Calculated properties

Crystal, Space group, System, Theory, Remark, Result
NiAl, Pm-3m, Co on Al's site, PBEsol on r2SCAN geometries, not checked against measurements, "defect formation energy of dissolved Co, chemical potentials fixed by bulk Co and bulk Al 1.78 eV"
amorphous ZrO2, -, "one H2O molecule, at one cell's lowest site, centred 1.54 Å from the nearest atom of the undisturbed glass, closest contact H to O 1.49 Å", rev-vdW-DF2 on r2SCAN+rVV10 geometries, "not checked against measurements; a learned potential made the glass; bonds of the glass change; for the intact gas, which may also react with the glass", "solution energy E_sol (gas-phase reference, negative = bound) -0.67 eV"
WN, No. 221, point defect Ag_W, PBEsol on r2SCAN geometries, not checked against measurements, "defect formation energy of dissolved Ag, chemical potentials fixed by bulk Ag and bulk W 4.66 eV"
added Sc atom in a-SiCN:H (H content 39 at.%), -, "charge state +1, EF at midgap, averaged over the lowest-energy site of each cell", r2SCAN+rVV10 on r2SCAN geometries, not checked against measurements; the glass is a bond-switching model, E_sol vs. bulk Sc -0.98 eV; insertion energy relative to an isolated Sc atom -5.17 eV
Pd, Fm-3m, "interstitial C, most stable site, C next to 6 Pd, C taken from diamond", r²SCAN, "this method missed its lab check on heats of solution; run without spin, though r2SCAN would give the crystal moments", E_sol (no ZPE) 0.39 eV
borophosphosilicate glass with three B and two P to 14 Si (modelled as Si28B6P4O75), -, "one triplet O2 molecule, at one cell's lowest site, centred 3.01 Å from the nearest atom of the undisturbed glass, closest contact O to O 3.05 Å", rev-vdW-DF2 on r2SCAN+rVV10 geometries, not checked against measurements; the glass is a bond-switching model; the search can miss sites where the gas takes an electron or reacts, "solution energy E_sol (gas-phase reference, negative = bound) -0.24 eV"
an extra Rh atom in amorphous W2C, -, "relaxed from the largest voids, mean over sites", PBEsol on r2SCAN geometries, not checked against measurements; a learned potential made the glass; the glass settled further at some sites, E_sol vs. bulk Rh 0.23 eV
single interstitial In atom in a-SiOCN:H with 11% H, -, "charge state +2, EF at midgap, averaged over the lowest-energy site of each cell", r2SCAN+rVV10 on r2SCAN geometries, not checked against measurements; the glass is a bond-switching model; charge or spin leaves the guest in some cells, E_sol vs. bulk In 3.52 eV; insertion energy relative to an isolated In atom 0.87 eV
AlRu, No. 221, point defect Co_Ru, RPBE on r2SCAN geometries, not checked against measurements, "defect formation energy of dissolved Co, chemical potentials fixed by bulk Co and bulk Ru 0.17 eV"
Ta, No. 229, "point defect O_i, most stable position, O coordination: 6 Ta, O source: O2(g)", r2SCAN+rVV10 on rescaled r2SCAN geometries, the same calculation in r2SCAN missed its lab check on heats of solution, E_sol (no ZPE) -4.29 eV; solution energy with zero-point vibrational energy (ZPVE) evaluated at the r2SCAN level -4.26 eV
NbN, No. 187, "point defect Si_Nb, Δμi ≤ 0 and vacancy E_f ≥ 0 as the only bounds on the rich limits, no limits from other compounds", PBEsol on r2SCAN geometries, not checked against measurements, "Si impurity formation energy in the Nb-rich limit, referenced to bulk Si 3.87 eV; Si impurity formation energy in the N-rich limit, referenced to bulk Si 1.20 eV"
interstitially incorporated Al in amorphous SiO2, -, "net charge 0, mean of per-cell minimum-energy sites", DD-PBE0 on r2SCAN geometries, not checked against measurements; a learned potential made the glass, insertion energy relative to an isolated Al atom -1.77 eV
interstitially incorporated P in amorphous Ta2N, -, "initially placed in the largest voids and relaxed, averaged over sites", r²SCAN, not checked against measurements; a learned potential made the glass; the glass settled further at some sites, E_sol vs. bulk P -1.95 eV
MoSi2, No. 139, "point defect W_Mo, Δμi ≤ 0 and vacancy E_f ≥ 0 as the only bounds on the rich limits, no limits from other compounds", PBEsol on r2SCAN geometries, not checked against measurements; may not be converged with the cell's size, "W impurity formation energy in the Mo-rich limit, referenced to bulk W 0.45 eV; W impurity formation energy in the Si-rich limit, referenced to bulk W -1.35 eV"
amorphous HfO2, -, "one N2 molecule, at one cell's lowest site, centred 2.47 Å from the nearest atom of the undisturbed glass, closest contact N to O 2.50 Å", rev-vdW-DF2 on r2SCAN+rVV10 geometries, "not checked against measurements; a learned potential made the glass; for the intact gas, which may also react with the glass", "solution energy E_sol (gas-phase reference, negative = bound) 0.64 eV"
TiN, Fm-3m, "I trapped at a vacancy of N, I next to 6 Ti and 12 N, including the vacancy's formation, I taken from I2 gas, removed N referred to the pure element", r²SCAN, "not checked against measurements; the small cell strains the trapped impurity, raising its energy", E_sol (no ZPE) 11.53 eV; solution energy E_sol including zero-point energy 11.57 eV